DFT results

| Crystal | Case | Functional | Remark | Log10 of the rate constant of the reaction from the adsorbed state in s⁻¹ (250 °C) |
|---|---|---|---|---|
| clean Ru(0001) | reaction Si(nPr)(OMe)3 → Si(nPr)(OMe)2* + OMe* (Si(nPr)(OMe)3 = trimethoxy(propyl)silane), surface cell area 1.01 nm², p = 10 Pa | transition-state theory on rev-vdW-DF2//r2SCAN+rVV10 | this method missed its lab check on sticking probabilities | 10.8 |
| amorphous Si3N4 with 4.3×10¹⁴ cm⁻² NH2 and 4.3×10¹⁴ cm⁻² NH | reaction OctPO3H2 → C8H18O3P* + H* (by O-H scission, opening one of the surface's Si-N bonds; OctPO3H2 = octylphosphonic acid), surface cell area 2.33 nm², p = 10 Pa | transition-state theory on rev-vdW-DF2//r2SCAN+rVV10 | this method missed its lab check on sticking probabilities; a higher saddle may lie on the way; its edge-sharing tetrahedra may be unusually reactive; one patch of a glass that a learned potential made; the slab has a lower form | 12.1 |
| amorphous Al2O3 with 7.2 OH/nm² | reaction O-[C3H9Si]* + Ru(EtCp)2 → O-Ru(EtCp)* + [C3H9Si]EtCp (Ru(EtCp)2 = bis(ethylcyclopentadienyl)ruthenium) at a full inhibitor layer of (dimethylamino)trimethylsilane (bound by SiMe3(NMe2) + H* → SiC3H9* + C2H7N; 2.7 per nm²), less one molecule per cell,, surface cell area 1.11 nm², p = 10 Pa | transition-state theory on optB88-vdW//r2SCAN+rVV10 | not checked against measurements; one patch of a glass that a learned potential made; the slab has a lower form; with estimated vibrations | -21.2 |
| amorphous SiO2 with 4.1 OH/nm² | reaction [C4H7O2]* + Ru(EtCp)2 → EtCp* + [C4H7O2]Ru(EtCp) (Ru(EtCp)2 = bis(ethylcyclopentadienyl)ruthenium) at a full inhibitor layer of butanoic acid (bound by nPrCOOH + OH* → C4H7O2* + H2O; 3.4 per nm²), less one molecule per cell,, surface cell area 1.45 nm², p = 10 Pa | transition-state theory on rev-vdW-DF2//r2SCAN+rVV10 | not checked against measurements; from a constrained structure, not a true saddle; one patch of a glass that a learned potential made; the slab has a lower form; with estimated vibrations | -27.7 |
| clean Co(0001) | reaction [C6H17N2Si]* + Ru(EtCp)2 → EtCp* + [C6H17N2Si]Ru(EtCp)* (Ru(EtCp)2 = bis(ethylcyclopentadienyl)ruthenium) at a full inhibitor layer of bis(dimethylamino)dimethylsilane (bound by SiMe2(NMe2)2 → SiC6H17N2* + ½ H2; 0.7 per nm²), surface cell area 1.47 nm², p = 10 Pa | transition-state theory on rev-vdW-DF2//r2SCAN+rVV10 | not checked against measurements; from a constrained structure, not a true saddle; with estimated vibrations | -6.4 |
| clean W(110) | reaction AlMe3 → AlMe2* + Me* (AlMe3 = trimethylaluminium) at a full inhibitor layer of acetic acid (bound by AcOH → C2H3O2* + ½ H2; 7.4 per nm²), less one molecule per cell,, surface cell area 1.48 nm², p = 10 Pa | transition-state theory on optB88-vdW//r2SCAN+rVV10 | not checked against measurements; from a constrained structure, not a true saddle; the inhibitors move aside, over an unknown barrier; the true top may be higher; with estimated vibrations | -2.1 |
| amorphous HfO2 with 6.7 OH/nm² | reaction O-H* + Ru(chd)(CO)3 → O-Ru(CO)3(chd·H)* (Ru(chd)(CO)3 = tricarbonyl(1,3-cyclohexadiene)ruthenium), surface cell area 1.19 nm², p = 10 Pa | transition-state theory on HSE06-D3(BJ)//r2SCAN+rVV10 | r2SCAN+rVV10 missed its lab check on sticking probabilities; a lower path may exist; one patch of a glass that a learned potential made; with estimated vibrations | -10.4 |
| clean Cu(111) | reaction [C4H9S]* + Zr(NMe2)4 → NMe2* + [C4H9S]Zr(NMe2)3* (Zr(NMe2)4 = tetrakis(dimethylamido)zirconium) at a full inhibitor layer of butanethiol (bound by BuSH → C4H9S* + ½ H2; 6.1 per nm²), surface cell area 1.48 nm², p = 10 Pa | transition-state theory on rev-vdW-DF2//r2SCAN+rVV10 | not checked against measurements; a higher saddle may lie on the way; a surface atom is drawn up, over an unknown barrier; an inhibitor lifts off the surface, over an unknown barrier; from a constrained structure, not a true saddle; with estimated vibrations | -13.4 |
| clean Mo(110) | reaction [C4H9O3P]H* + Ru(EtCp)2 → [C4H9O3P]Ru(EtCp)* + EtCpH (Ru(EtCp)2 = bis(ethylcyclopentadienyl)ruthenium) at a full inhibitor layer of butylphosphonic acid (bound by BuPO3H2 → PC4H10O3* + ½ H2; 5.9 per nm²), less one molecule per cell,, surface cell area 1.54 nm², p = 10 Pa | transition-state theory on optB88-vdW//r2SCAN+rVV10 | not checked against measurements; from a constrained structure, not a true saddle; the reference layer relaxed to a lower form; with estimated vibrations | -49.9 |
| TiN(111) capped by 1 ML O in the next-layer N positions, with one in three O bearing H | reaction butanal → C4H7O* + H* (by C-H scission), surface cell area 0.93 nm², p = 10 Pa | transition-state theory on rev-vdW-DF2//r2SCAN+rVV10 | this method missed its lab check on sticking probabilities; a lower path may exist; with estimated vibrations | -19.6 |